Simulation summary

| Formula | Space group | Case | Theory | Result | experiment |
|---|---|---|---|---|---|
| La4Ac | R-3m | - | phonons alone in PBEsol, at 300 K | electron λ_mfp(300 K) 1.0 nm | - |
| SrSeBr | #14 | - | r2SCAN | net spin moment 0.00 Bohr magnetons per atom | - |
| PbHgS2 | #5 | - | HSE06+D3 | formation energy per atom -0.36 eV/atom | - |
| CsNaAc2O4 | P63/mmc | - | r2SCAN, of the electrons alone, at long wavelengths | refractive index n 1.903; birefringence δ 0.126 | - |
| Cs2TlScCl6 | #225 | - | HSE06 | calculated band gap 4.66 eV | - |
| sodium azide | #140 | - | HSE06 | calculated minimum vertical gap between the valence and conduction bands 4.96 eV | - |
| Sr2Mg14Ga3 | #166 | wavelength: 350, thickness: 10 | PBEsol | plasma energy (minimum over polarisation directions) 3.42 eV; median-to-maximum ratio of the plasma frequencies along the three principal axes 1; R at 350 nm 78 %; plasmonic quality factor −ε1/ε2 at 350 nm 2.17; L* 91; CIELAB a* 0.00 | - |
| Al3CrO4(OH)4 | R3m | - | r2SCAN+U+rVV10 | volume per atom 8.0 Å³ per atom | - |
| ThPtBiH | #216 | - | r2SCAN+rVV10 | volumetric mass density 13.31 g/cm³; energy relative to competing phases 190 meV/atom; cohesive energy per atom 5.01 eV/atom; DOS at EF 0.05 per eV per atom | - |
| MgAl2GeAs4 | #82 | - | r2SCAN+rVV10 | formation energy per atom -0.45 eV/atom | - |
| SrCdBi2 | #139 | - | PBEsol, fully quasi-harmonic | average linear CTE at 300 K from full quasi-harmonic PBEsol calculations 22.3 10⁻⁶/K | - |
| ZnO2 | Pa-3 | - | r2SCAN | shear modulus of elasticity 72 GPa; elastic modulus 188 GPa | - |
| Rb4Ba5W7O28 | #81 | - | r2SCAN | volumetric mass density 5.70 g/cm³; energy relative to competing phases 41 meV/atom; cohesive energy per atom 6.05 eV/atom | - |
| LuSi3 | #63 | - | r2SCAN+rVV10 | formation energy per atom -0.35 eV/atom | - |
| Heusler Ru2MnSi | Fm-3m | transition: Néel | PBE linear response | paramagnetic Curie temperature θp from linear-response theory 93 K; magnon band width W_mag (linear-response method) 81 meV; spin-wave velocity (linear response) 27.9 km s⁻¹ | Curie-Weiss temperature 21 K |
| ZrTaN2 | #194 | - | r2SCAN | formation energy per atom -1.51 eV/atom | - |
| LiMnCuGe2 | #129 | - | r2SCAN | transport spin polarization (negative if minority spins dominate) 0.0 %; minimum plasma frequency over all directions 2.00 eV; intraband plasma frequency maximised over crystal directions 3.22 eV; product of bulk resistivity and electron mean free path 27.3 10⁻¹⁶ Ω m²; resistivity–mean free path product along the most favorable axis 22.3 10⁻¹⁶ Ω m²; ρ0λ along the worst transport axis 48.9 10⁻¹⁶ Ω m² | - |
| HgGeF6 | R-3 | - | r2SCAN | pressure coefficient of the mean refractive index 13.07 10⁻³ per GPa; highest photoelastic stress coefficient 33.7 per TPa; maximum M2 (longitudinal acoustic mode) 13.15 10⁻¹⁵ s³/kg | - |
| Ge2TeI2 | #164 | - | r2SCAN+rVV10 | volumetric mass density 5.50 g/cm³; cohesive energy per atom 2.88 eV/atom | - |
| BaAu2O4 | Cmmm | - | r2SCAN | volumetric mass density 8.04 g/cm³; energy relative to competing phases 91 meV/atom; cohesive energy per atom 4.02 eV/atom | - |
| actinium oxyfluoride | #166 | - | r2SCAN | volume per atom 17.8 Å³ per atom | - |
| CsCuO | #63 | - | r2SCAN | pressure coefficient of the mean refractive index 43.23 10⁻³ per GPa; highest photoelastic stress coefficient 87.45 per TPa; maximum M2 (longitudinal acoustic mode) 404.51 10⁻¹⁵ s³/kg | - |
| Sb2O2IBr | #8 | - | r2SCAN+rVV10 | formation energy per atom -1.03 eV/atom | - |
| Ir2TaAl | #139 | - | PBEsol | formation energy per atom -0.74 eV/atom | - |